crystal	symmetry	method	density ρ [g/cc]	mean nearest-neighbour (NN) spacing [Å]	cell length a [Å]	unit-cell edge length b [Å]	lattice parameter c [Å]	conventional unit cell angle β [°]
Sc₂GeSe₄	No. 12	HSE06 hybrid DFT	4.620	2.689	14.61	3.884	6.729	115.7